Computed values

When the (110) facet of CsCl-type ruthenium monosilicide (d_slab = 4.2 Å) is calculated with PW91 (remark: doubtful: it includes the strain energy of another functional's geometry), the surface energy is 1.8 J/m².

We ran DFT (PBEsol) on the (110) facet of HfTiNbN3 (space group I4mm) (d_slab = 4.4 Å) and found that its surface energy is 1.5 J/m².